We ran B3LYP-D4/C-PCM with no outer waters on the [Mn(NH3)4(H2O)2]2+ cation in aqueous media (octahedral sextet, five unpaired electrons) and found that its shortest bond length from Mn to ammonia is 2.257 Å, its longest bond length from Mn to ammonia is 2.262 Å, its shortest Mn–OH2 bond length is 2.321 Å and its d_max(Mn–OH2) is 2.326 Å. We ran r2SCAN on interstitial He diffusion in orthorhombic NiSi (#62) (on the way He takes a site of Si and pushes that atom out, at the highest saddle for diffusion along [010], He next to 4 Ni and 3 Si, host Si displaced off the lattice sites) and found that its ħω of He (softer of two modes perpendicular to the path, fixed host) is 64 meV and its vibrational quantum of He for the higher of two modes orthogonal to the reaction coordinate (rigid host) is 86 meV. We ran TASK on r²SCAN geometries on GaN (P63mc) with O on 1.39% of the N sites (6.1×10²⁰ cm⁻³) (periodic array of neutral dopants, at the undoped r2SCAN lattice, no spin-orbit coupling) (remark: the same calculation in HSE06 missed its lab check) and found that its rigid-band blue shift of the absorption edge of the undoped host at the same electron density is 1.070 eV, its m*_opt (undoped host, rigid bands, same electron concentration) is 0.363 m_0 and its bare plasma frequency ω_p of the pristine host under rigid-band n-type doping to the same carrier density is 1.52 eV. When the gas-phase dissociative ionization e⁻ + Rh(dmae)2 → Rh(dmae) + dmae⁺ (rearranged) + 2 e⁻ (dmae: 2-dimethylaminoethoxo) is calculated with ωB97M-V//ωB97X-D3(BJ) (remark: not checked against measurements; a ground state's spin is unsure; spin-contaminated), the thermochemical threshold at 0 K is 9.64 eV. When the band of the O-H stretch of weakly hydrogen-bonded OH bonded to Si (one mode per cell) at the reacting site after the step O-H* + Si2Cl6 → O-Si(SiCl3)Cl2* + HCl (SiCl3 = trichlorosilyl) on amorphous SiO2 with a surface OH density of 4.1 nm⁻² (1.5 nm² supercell) is calculated with PBEsol (remark: not checked against measurements; one small patch, and a learned potential made the glass; the product may have lower forms), the infrared intensity per cell for polarization perpendicular to the surface is 79 km/mol. When tetragonal ZrO2 in P42/nmc with Al at 3.12% and Sc at 3.12% of the cation sites and O vacancies at 1.56% of the O sites for charge neutrality (cell and ions relaxed to zero stress, single Zr30AlScO63 SQS cell) is calculated with LDA (remark: not checked against measurements), the shortest pseudocubic lattice parameter is 5.026 Å, the pseudocubic lattice parameter b_pc, with a_pc ≤ b_pc ≤ c_pc is 5.026 Å and the largest pseudocubic lattice parameter is 5.078 Å. We ran r²SCAN+rVV10 on the reaction B-O + HF → B-F + H-O of one molecule with one B-O bond in borophosphosilicate glass with three B and two P to 14 Si (modelled as Si28B6P4O75) (at one 1.35 Å bond picked for a low product, with the attacked B bonded to 3 O, and the leaving O to 1 B and 1 Si at an angle of 134° to the bond, before the molecule comes) (remark: the glass is a bond-switching model) and found that its partial charge of the attacked boron from Bader analysis is 2.44 e and its Bader charge q(O) of the leaving atom is -1.61 e. We ran transition-state theory on rev-vdW-DF2//r²SCAN+rVV10 on (1,3-cyclohexadiene)(p-cymene)ruthenium adsorbed on clean Ru(0001) surface (1.01 nm² supercell, gas pressure 10 Pa) (remark: this method missed its lab check on desorption; crowded by its periodic images; the adsorbed molecule has a nearly broken bond) and found that its log10 of the equilibrium fractional coverage by the intact molecule at 250 °C, ignoring reactions is 0.0. We ran rev-vdW-DF2 on the reaction 1/2 [Cu(iPr-amd)]2(g) + 25/6 [AlH(CH3)2]2(g) → CuAl2(s) + 1/3 Al(iPr-amd)(CH3)2(g) + 2/3 AlH2(iPr-amd)(g) + 16/3 Al(CH3)3(g) + 7/2 H2(g) (iPr-amd: N,N'-diisopropylacetamidinate) (remark: this method missed its lab check, putting depositions too far uphill) and found that its electronic contribution to the reaction energy is 0.73 eV, its reaction free energy ΔG(T = 200 °C, p_i = 1 bar for each gas) is -3.25 eV, its reaction free energy ΔG(T = 300 °C, p_i = 1 bar for each gas) is -4.00 eV and its reaction free energy ΔG(T = 400 °C, p_i = 1 bar for each gas) is -4.76 eV. When Ti5/Cu(100) (lowest-lying isomer found, unreacted with the support) is calculated with r²SCAN+rVV10 (remark: this method missed its lab check), the E_b/n relative to isolated adatoms (positive = attractive) is 0.65 eV, the ΔE for detaching one adatom to infinite separation on the surface is 0.63 eV, the excess energy per atom relative to the bulk metal is 0.78 eV, the cluster binding energy per atom with respect to atoms in vacuum (> 0 if bound) is 4.10 eV and the fragmentation energy, N → 3 + 2 atoms, both fragments adsorbed is 0.98 eV. When solid Ru(C12H21O)(C5Me5) (C12H21O has SMILES C=C(C=C([O-])C(C)(C)C)C(C)(C)C) (molecular crystal, space group P212121, 4 formula units per primitive cell) is calculated with rev-vdW-DF2, the mean r(Ru–O) is 2.164 Å, the mean r(Ru–C) is 2.204 Å, the nearest H–H distance between neighbouring molecules is 2.03 Å, the nearest C–H distance between neighboring molecules is 2.71 Å and the nearest C–C distance between neighbouring molecules is 3.44 Å. When one Kr atom in amorphous SiO2 (OH/Si = 1/6, modeled as Si36O75H6) (bottleneck site of one supercell, within a ring formed by 10 Si and 10 O atoms, centred 0.55 Å from the closest atom of the undistorted network, shortest contact Kr···H = 2.52 Å) is calculated with transition-state theory on r²SCAN+rVV10 (remark: not checked against measurements; the glass is a bond-switching model; may hold only below about 10^5 Pa; uncertain by an order of magnitude or more; a real film may be far more permeable), the decimal logarithm of the permeability P (mol m⁻¹ s⁻¹ Pa⁻¹) of that simulation cell in the dilute-gas limit at 25 °C is -52.2.